DFT results

Y4AgIn in P4/mmm, Cu substituting for Ag, 1 in 4
functional: DFT-PBEsol
N(E) within ~0.4 eV of E_F: 1.182 states/eV per atom

CrVO4-type InPO4 in Cmcm, Ge substituting for In, 1 in 6
functional: r2SCAN+D3(BJ)
net spin magnetization integrated over the cell: 1 μB
max. atomic spin moment m_s: 0.290 μB

Sn5TeSe5 in P-1, arsenic replacing selenium (site 1 of 3), 1 out of 15
functional: DFT-PBEsol
substitution energy E_sub: 1.2 eV

intermetallic Ti6NiAg3Al2 in I4mm
functional: DFT-PBEsol
volume: 16 Å^3/atom

alpha″-Fe8N, (101) facet, 16.5-Å-thick slab
functional: DFT-PBEsol
average nearest-neighbour interatomic distance: 1.998 angstrom
height difference between the highest and lowest nuclei in the film: 14.94 angstrom
shortest interatomic distance d_min: 1.800 angstrom

Mg2GeO4 (magnesium orthogermanate) in I4_1/amd, titanium replacing magnesium, 1 out of 8
functional: DFT (r2SCAN)
remark: doubtful: the moment doesn't fit the electron count, so bands are partly filled on this k-mesh
R at 589 nm: 5.610 %
n(589 nm): 1.524
extinction coefficient k at 589 nm: 0.296
n(193 nm): 2.079
extinction coefficient k at 193 nm: 0.442

zirconium gallium silicide Zr4GaSi, (101) surface slab, ca. 8 Å thick, in the ordered crystal's own setting, outermost Ga sites occupied by Sn
functional: DFT (r2SCAN)
E_vac − E_F: 3.5 eV

intermetallic TaTiRu6 in Pmm2
functional: SevenNet-0 (machine-learned potential)
volume: 15 Å^3/atom